{"formula": "Mg2SbN3", "sg": "C2/c", "xc": "DD-r²SCANH with spin-orbit coupling", "offset of the lowest direct gap above the band gap computed with DD-r²SCANH [eV]": 0.03}
{"formula": "ZnBe3Te4", "sg": "P63mc", "xc": "DD-r²SCANH with spin-orbit coupling", "offset of the lowest direct gap above the band gap computed with DD-r²SCANH [eV]": 0.00}
{"formula": "Na3HI2", "sg": "C2/c", "xc": "DD-r²SCANH with spin-orbit coupling", "offset of the lowest direct gap above the band gap computed with DD-r²SCANH [eV]": 0.10}
{"formula": "ScSbO₃", "sg": "#163", "xc": "DD-r²SCANH with spin-orbit coupling", "offset of the lowest direct gap above the band gap computed with DD-r²SCANH [eV]": 0.94}
{"formula": "Sr₂ZrSiO₆", "sg": "#225", "xc": "DD-r²SCANH with spin-orbit coupling", "offset of the lowest direct gap above the band gap computed with DD-r²SCANH [eV]": 0.00}
{"formula": "Ti2GeO6", "sg": "P42/mnm", "xc": "DD-r²SCANH with spin-orbit coupling", "offset of the lowest direct gap above the band gap computed with DD-r²SCANH [eV]": 0.00}
{"formula": "Sr₂La₃In₂TaO₁₂", "sg": "#2", "xc": "DD-r²SCANH with spin-orbit coupling", "offset of the lowest direct gap above the band gap computed with DD-r²SCANH [eV]": 0.07}
{"formula": "ScIn(BO₃)₂", "sg": "#148", "xc": "DD-r²SCANH with spin-orbit coupling", "offset of the lowest direct gap above the band gap computed with DD-r²SCANH [eV]": 0.31}
{"formula": "Zn₃Te₂Se", "sg": "#9", "xc": "DD-r²SCANH with spin-orbit coupling", "offset of the lowest direct gap above the band gap computed with DD-r²SCANH [eV]": 0.00}
{"formula": "SiC", "sg": "Pnma", "xc": "DD-r²SCANH", "offset of the lowest direct gap above the band gap computed with DD-r²SCANH [eV]": 0.02}
{"formula": "Si5C5H2", "sg": "P-3m1", "xc": "DD-r²SCANH", "offset of the lowest direct gap above the band gap computed with DD-r²SCANH [eV]": 1.31}
{"formula": "Bi₂Cd₃OF₁₀", "sg": "#1", "xc": "DD-r²SCANH with spin-orbit coupling", "offset of the lowest direct gap above the band gap computed with DD-r²SCANH [eV]": 0.12}
{"formula": "BaAgInSe₃", "sg": "#63", "xc": "DD-r²SCANH with spin-orbit coupling", "offset of the lowest direct gap above the band gap computed with DD-r²SCANH [eV]": 0.00}
{"formula": "BaLuHO₂", "sg": "#154", "xc": "DD-r²SCANH with spin-orbit coupling", "offset of the lowest direct gap above the band gap computed with DD-r²SCANH [eV]": 0.13}
{"formula": "KSr₄Al₃(BO₃)₆", "sg": "#148", "xc": "DD-r²SCANH with spin-orbit coupling", "offset of the lowest direct gap above the band gap computed with DD-r²SCANH [eV]": 0.00}
{"formula": "OsIrSiP₇", "sg": "#7", "xc": "DD-r²SCANH with spin-orbit coupling", "offset of the lowest direct gap above the band gap computed with DD-r²SCANH [eV]": 0.07}
{"formula": "CuGaHfS₃", "sg": "#63", "xc": "DD-r²SCANH with spin-orbit coupling", "offset of the lowest direct gap above the band gap computed with DD-r²SCANH [eV]": 0.05}
{"formula": "Cs2MgBr4", "sg": "Pnma", "xc": "DD-r²SCANH with spin-orbit coupling", "offset of the lowest direct gap above the band gap computed with DD-r²SCANH [eV]": 0.00}
{"formula": "CuGaSiTe₄", "sg": "#82", "xc": "DD-r²SCANH with spin-orbit coupling", "offset of the lowest direct gap above the band gap computed with DD-r²SCANH [eV]": 0.46}
{"formula": "SiO₂", "sg": "#166", "xc": "DD-r²SCANH", "offset of the lowest direct gap above the band gap computed with DD-r²SCANH [eV]": 0.00}
{"formula": "ZnUO₄", "sg": "#13", "xc": "DD-r²SCANH with spin-orbit coupling", "offset of the lowest direct gap above the band gap computed with DD-r²SCANH [eV]": 0.07}
{"formula": "Sr4SnSe2S3", "sg": "R-3m", "xc": "DD-r²SCANH with spin-orbit coupling", "offset of the lowest direct gap above the band gap computed with DD-r²SCANH [eV]": 0.11}
{"formula": "AgCu₂TaSe₄", "sg": "#111", "xc": "DD-r²SCANH with spin-orbit coupling", "offset of the lowest direct gap above the band gap computed with DD-r²SCANH [eV]": 0.62}
{"formula": "Sc3SbS6", "sg": "P-3", "xc": "DD-r²SCANH with spin-orbit coupling", "offset of the lowest direct gap above the band gap computed with DD-r²SCANH [eV]": 0.37}